Relaxed structures from a DFT study of these cases:
- interstitial Cl in TiSi2 (Cmcm)
- a neutral Si vacancy in TiSi2 (Cmcm); the lowest of the inequivalent Si sites
- Cl trapped at a vacancy of Si in TiSi2 (Cmcm); the lowest of the inequivalent Si sites
- a neutral Ti vacancy in TiSi2 (Cmcm)
- Cl trapped at a vacancy of Ti in TiSi2 (Cmcm)
- Cl migration by the interstitial mechanism in TiSi2 (Cmcm); on the way Cl takes a site of Si and pushes that atom out

They can include metastable forms, forms that only their symmetry keeps from distorting, and reference structures, such as a clean host or a free molecule. Many lattices were held, and may come from another functional. Learned potentials proposed many of the starting structures, and made any amorphous part.

A supercell (1 Cl, 80 Si and 39 Ti atoms), relaxed in r2SCAN:
120
Lattice="-8.8213 6.7651 -7.1319 -8.8213 6.7651 7.1319 8.8213 6.7651 -7.1319" pbc="T T T"
Si -1.762 12.746 -11.596
Si 1.536 10.025 -9.807
Si -5.293 10.145 -9.806
Si -1.764 10.138 -9.806
Ti -3.524 12.128 -9.806
Ti -0.014 12.122 -9.806
Si -5.293 14.31 -9.806
Si -1.751 14.313 -9.806
Ti -5.293 8.158 -8.019
Ti -1.776 8.166 -8.018
Ti 1.762 8.197 -8.011
Ti 5.294 8.197 -8.011
Si -7.051 10.155 -8.022
Si -3.536 10.155 -8.022
Si -0.043 10.175 -7.966
Si -5.293 12.735 -8.026
Si -1.762 12.746 -8.016
Ti -7.07 14.92 -8.043
Ti -3.516 14.92 -8.043
Si -5.293 16.893 -8.039
Si 3.528 10.075 -7.773
Si -5.293 14.335 -6.258
Si -7.114 16.917 -6.303
Ti -8.841 18.913 -6.265
Si -7.065 7.528 -6.237
Si -3.521 7.529 -6.237
Si -0.008 7.564 -6.237
Si 3.528 7.569 -6.223
Si 7.064 7.564 -6.237
Si -8.798 10.141 -6.221
Si -5.293 10.141 -6.235
Si -1.789 10.141 -6.221
Si 1.707 10.153 -6.177
Ti -7.05 12.145 -6.237
Ti -3.536 12.145 -6.237
Ti -0.019 12.148 -6.215
Si -8.829 14.329 -6.244
Si -1.757 14.329 -6.244
Si -5.294 16.838 -4.707
Si -7.022 5.944 -4.471
Si -3.564 5.945 -4.471
Si -0.003 5.981 -4.464
Si 3.528 5.97 -4.454
Ti -5.293 8.155 -4.471
Si -8.811 12.756 -4.451
Si -5.293 12.756 -4.458
Si -1.775 12.756 -4.451
Ti -10.598 14.931 -4.462
Ti -7.06 14.962 -4.469
Ti -3.527 14.962 -4.47
Si -8.864 16.94 -4.515
Ti -8.817 8.164 -4.448
Ti -1.769 8.164 -4.449
Ti 1.751 8.154 -4.438
Ti 5.306 8.154 -4.438
Si -10.56 10.143 -4.435
Si -7.046 10.148 -4.449
Si -3.54 10.148 -4.449
Si -0.027 10.143 -4.435
Si 3.528 10.128 -4.442
Si -3.3 3.258 -2.675
Si -0.001 3.373 -2.674
Cl -5.289 4.554 -2.673
Ti -1.75 5.358 -2.674
Ti 1.759 5.363 -2.674
Si -7.033 7.465 -2.674
Si -3.553 7.466 -2.674
Si -0.014 7.548 -2.674
Si -12.342 10.145 -2.674
Si -8.799 10.146 -2.674
Si -5.293 10.135 -2.674
Si -1.788 10.146 -2.674
Si 1.756 10.146 -2.674
Ti -14.115 12.127 -2.674
Ti -10.57 12.14 -2.674
Ti -7.048 12.147 -2.674
Ti -3.539 12.147 -2.674
Ti -0.017 12.14 -2.674
Si -12.353 14.335 -2.674
Si -8.829 14.339 -2.674
Si -5.293 14.33 -2.674
Si -1.757 14.338 -2.674
Ti 0.011 1.401 -0.886
Si -7.022 5.945 -0.877
Si -3.563 5.947 -0.877
Si -0.003 5.981 -0.884
Ti -8.817 8.164 -0.901
Ti -5.293 8.155 -0.877
Ti -1.769 8.164 -0.9
Si -10.56 10.143 -0.914
Si -7.046 10.148 -0.9
Si -3.54 10.148 -0.9
Si -0.026 10.143 -0.914
Si -15.889 12.753 -0.908
Si -12.34 12.753 -0.908
Si -8.811 12.756 -0.898
Si -5.293 12.756 -0.89
Si -1.775 12.755 -0.898
Si -1.723 3.411 -0.834
Si -12.294 10.152 0.829
Ti -14.115 12.114 0.834
Ti -1.746 5.383 0.917
Si -7.065 7.528 0.889
Si -3.521 7.529 0.889
Si -8.797 10.141 0.872
Si -5.293 10.141 0.886
Si -1.789 10.141 0.873
Ti -10.567 12.148 0.867
Ti -7.05 12.145 0.888
Ti -3.536 12.145 0.888
Si -3.473 3.388 0.954
Ti -5.293 5.348 0.95
Si -10.543 10.176 2.617
Si -7.068 5.988 2.691
Si -3.519 5.988 2.691
Ti -8.81 8.166 2.669
Ti -5.293 8.159 2.67
Si -7.051 10.155 2.673
Si -3.536 10.155 2.673
Si -7.055 7.569 4.458
